Formula; Space group; System; Theory; Remark; Result
TiN(001)–amorphous Al2O3–TiN(001) junction with O added at an areal density of 5.2 nm⁻²; -; "N atom (bonded to 5 Ti at 2.07 to 2.20 Å; in the electrode's outer plane) in a stack"; r²SCAN; "one small model of the interface; the stack has a lower, rebuilt form"; nitrogen net charge from Bader partitioning of the ground-state density -1.68 e
gas-phase dissociative ionization e⁻ + GaHMe → GaMe⁺ + H + 2 e⁻; -; -; PBE0-D3(BJ)//ωB97X-D3(BJ); not checked against measurements; 0 K thermochemical threshold energy 9.32 eV
amorphous SiO2 surface with 4.1 OH groups per nm²; -; band of the antisymmetric Si-O stretch of O bonded to two Si (one mode per cell) at the reacting site before the step O-H* + O-SiCl3* → (O)2SiCl2* + HCl (earlier: SiCl4 binds at O-H and loses Cl as HCl), lateral cell size 1.5 nm²; rev-vdW-DF2; one small patch, and a learned potential made the glass; mean bond distance of the stretching bonds 1.639 Å
fluorinated bixbyite In2O3(111) surface (3.4 bridging F/nm²); -; "surface O atom (bonded to 4 In; 2.2 Å below the surface's top heavy atom; one of 3 alike)"; PBEsol ΔSCF on r2SCAN+rVV10 geometries; its lab check passed, but had no case like this; "O 1s BE (vs. E_vac, one-point calibration to experiment) 535.32 eV; O 1s chemical shift referenced to the substrate's own O 1s line -0.26 eV"
Si(100)-(2×1) slab fully Br-capped at the dimers, one Br per dimer atom; -; "etch step (*Si)2SiBr2 + Br(g) → (*Si)SiBr3 + *Si• (Br• breaking the Si-Si back bond; once the site has reacted with 1 Br2), lateral cell area of 1.18 nm²"; HSE06-D3(BJ)//r2SCAN+rVV10; "this method missed its lab check on barriers; a barrierless path may exist; a lower path may exist; includes the strain of a crowded layer; one ligand starts as a bridge to another atom; other bonds change too; semilocal DFT tends to lower or remove radicals' barriers; the saddle covers only part of the step; without the halogen atom's spin-orbit coupling"; ETS relative to the separated reactants 0.28 eV
clean W(110) surface; -; one impact of a neutral 25 eV Ar atom, perpendicular incidence, nominal impact point 0.1 Å from the midpoint of the top layer's widest interatomic gap, incidence axis 1.57 and 1.73 Å from W atoms in that layer, Ts = 0 K, depth zero at the host's topmost atom and increasing into the bulk; r2SCAN molecular dynamics; one trajectory, not a mean; "substrate kinetic energy Ek at 57.6 fs 13.39 eV; substrate kinetic energy Ek at 76.3 fs 10.00 eV; substrate kinetic energy Ek at 90.8 fs 8.02 eV; substrate kinetic energy Ek at 117.9 fs 7.37 eV; substrate kinetic energy Ek at 131.3 fs 5.70 eV; substrate kinetic energy Ek at 171.4 fs 4.91 eV"
the gas-phase dissociative ionization e⁻ + GeCl4(NHMe2) → GeCl3(NHMe2)⁺ + Cl + 2 e⁻; -; -; r2SCAN-D4//ωB97X-D3(BJ); not checked against measurements; 0 K thermochemical threshold energy 9.42 eV
atomic I adsorbed on Mo/Si-terminated tetragonal MoSi2(110); -; -; rev-vdW-DF2; this method missed its lab check; "energy of adsorption (negative = exothermic) -2.89 eV; reaction energy of formation from gaseous HI and gaseous H2 -1.76 eV"
Ta(NH2)Cl on N-terminated ε-TaN(10-11); -; -; r2SCAN+rVV10//rev-vdW-DF2; the same calculation in rev-vdW-DF2 missed its lab check; formation energy taking Ta(s), HCl(g), NH3(g) and H2(g) as the reference states -3.50 eV
gaseous ZrCl3(OiPr)⁺; -; doublet, cation of: trichloro(isopropoxo)zirconium; ωB97X-D3(BJ); -; "distance from the zirconium centre to a ligand chlorine atom 2.283 Å; distance between Zr and O 2.077 Å; smallest angle subtended at zirconium by two bonded chlorine atoms 112 deg; θ_max(Cl–Zr–Cl) 114 deg; narrowest Cl–Zr–O angle 101 deg; ∠(Cl–Zr–O)_max 110 deg"
germanium; Fd-3m; glide on (111) with slip vector 1/2[1-10], shuffle-type slip, 10×10²⁰ h⁺/cm³ of free carriers; r²SCAN; -; magnitude of the slip vector 4.014 Å
bare, unpassivated (-111) surface of the monoclinic polymorph of ZrO2; -; "N atom (bonded to 2 H and C, and to Zr of the surface; donating an H bond to O) of intact adsorbed aniline, adsorbate coverage of 0.75 per nm²"; r2SCAN ΔSCF on r2SCAN+rVV10 geometries; not checked against measurements; "N 1s binding energy minus that of N bonded to 2 H and C in gas-phase aniline 0.00 eV; initial-state part of the N 1s shift (relative to N bonded to 2 H and C in gaseous aniline) 1.42 eV; final-state (screening) part of the N 1s shift (relative to N bonded to 2 H and C in gaseous aniline) -1.42 eV"
*SiFI2 → *SiI2 + *F on CoSi2(111) (Si-terminated); -; -; r2SCAN+rVV10//rev-vdW-DF2; not checked against measurements; ΔrE for separately adsorbed species 0.13 eV
SiMe3(NMe2) adsorbed on hydroxylated bixbyite Y2O3(111), with 3.1 bridging OH per nm²; -; molecularly adsorbed at 0.52 per nm²; r2SCAN+rVV10; -; "slab deformation energy 0.07 eV; molecular deformation energy on adsorption 0.13 eV; adsorbate-surface interaction energy E_int at the adsorbed geometry -1.15 eV; nonlocal dispersion contribution to the adsorption energy -0.47 eV"
4H-SiC(0001), with one F on each top Si atom; -; etch step (*C)3SiF + H(g) → Si-H-C, with the radical bridging the two atoms whose bond has parted (H• breaking the Si-C back bond, from the C side), 0.98 nm² cell; rev-vdW-DF2//r2SCAN+rVV10; "not checked against measurements; on the hexagonally stacked one of this polytype's two terraces"; product energy relative to the separated reactants 0.82 eV
amorphous mixed oxide of indium, gallium and zinc in the atomic proportions 4:1:1; -; O atom (of those within 4 Å) whose 1s level changes most at interstitial H (charge -1); r²SCAN; "such values missed their lab check; a learned potential made the glass; some sites aren't minima in HSE06; some sites include a lasting rearrangement of the glass; most sites probably have a lower form"; "mean abs(C_Q) of ¹⁷O over 16 sites 3.49 MHz; min abs(C_Q) of ¹⁷O over 16 sites 1.50 MHz; maximum magnitude of the ¹⁷O quadrupolar coupling constant C_Q over 16 sites 6.17 MHz; ¹⁷O C_Q magnitude std. dev. (1σ, 16 sites) 1.47 MHz; mean absolute nuclear quadrupole coupling constant C_Q of oxygen-17 across the 3 sites bonded to 2 indium and 1 zinc neighbours 3.14 MHz; size of the quadrupole coupling C_Q of ¹⁷O (mean over the 3 sites where it's bonded to 4 In) 2.67 MHz"
gaseous CHBr3; -; -; PBE0-D3(BJ); -; "total dipole moment 0.84 D; E(HOMO) -8.09 eV; calculated HOMO-LUMO separation 6.23 eV; ZPVE 47.6 kJ/mol; entropy at 298 K and standard pressure 330 J/(mol K); wavenumber of the strongest IR-active mode in the harmonic approximation 678 cm^-1"
rhombohedral aluminium fluoride; -; substitutional beryllium on the aluminum site; HSE; "a lower state may be missing; not checked against measurements"; "zero-phonon line for electron capture in charge state 0 8.68 eV; dFC (electron capture, initial charge state 0) 2.85 eV; avg. phonon energy (e⁻ capture at q = 0) 69 meV; Huang–Rhys factor S (lower bound, electron capture, q = 0) 41.3; classical energy barrier to non-radiative electron capture by the defect in charge state 0 2.97 eV; vertical emission energy for radiative electron capture by the 0 state 5.82 eV"
HfZrO4; P21; C on O's site, an ordered alloy, on the 2a site with 2 Zr + 2 Hf + 4 O neighbours at a mean 2.38 Å; DD-RSH-CAM; -; "(+4/+3) thermodynamic transition level above the valence band edge 3.65 eV; (+4/+3) thermodynamic transition level below the conduction band edge 3.09 eV; (+3/+1) thermodynamic transition level above the valence band edge 3.68 eV; (+3/+1) thermodynamic transition level below the conduction band edge 3.06 eV"
F on O's site in amorphous In-Ga-Zn oxide (In:Ga:Zn = 2:2:1); -; at an O site originally bonded to In at 2.04 Å, In at 2.06 Å, In at 2.07 Å, Fermi level at the conduction band minimum, against ½F2 and ½O2; HSE06 (relaxed in HSE06); "a learned potential made the glass; not checked against measurements; one site in one model"; "E^f (q = +1) -0.86 eV; E^f (q = -1) 0.39 eV"
low-density non-crystalline InGaZnO4 (mass density 5.24 g/cm³); -; "O atom (bonded to 2 Ga and 1 Zn; 3.38 Å from the defect) at interstitial H (charge -1; as H on metal; nearest metals In at 1.9 Å, In at 2.1 Å, Ga at 3.1 Å, Ga at 3.1 Å and Zn at 3.4 Å)"; r²SCAN; "such values missed their lab check; a learned potential made the glass; usually not the lowest form at this charge"; "¹⁷O quadrupolar coupling constant C_Q 5.94 MHz; ηQ 0.42"
gas-phase ligand exchange Si(CH3)3(N(CH3)2) + AlCl3 → SiCl(CH3)3 + Al(N(CH3)2)Cl2; -; -; ωB97M-V//ωB97X-D3(BJ); not checked against measurements; "enthalpy of reaction at 298 K -4.8 kJ/mol; Gibbs free energy change for the reaction at 100 °C and 1 bar -3.5 kJ/mol; Gibbs free energy change for the reaction at 200 °C and 1 bar -3.4 kJ/mol; Gibbs free energy change for the reaction at 300 °C and 1 bar -3.4 kJ/mol; Gibbs free energy change for the reaction at 400 °C and 1 bar -3.3 kJ/mol"
*HN(CH3)2 → *N(CH3)2 + *H on Al3Ti(110) (Al-terminated); -; -; optB88-vdW//rev-vdW-DF2; not checked against measurements; ΔrE for separately adsorbed species -0.18 eV
indium antimonide; F-43m; Tl_In at the (111) intrinsic stacking fault, charge state 0, relative to its bulk site; HSE06 on r2SCAN geometries (VASP); not checked against measurements; "site energy ΔE in a hexagonal (h) stacking environment, 0.5 Å from the centre of the planar defect towards the cation-terminated face 0.000 eV; site energy E_site in hexagonal (ABA) stacking at a distance of 3.3 Å from the central plane of the fault in the anion-face direction -0.004 eV"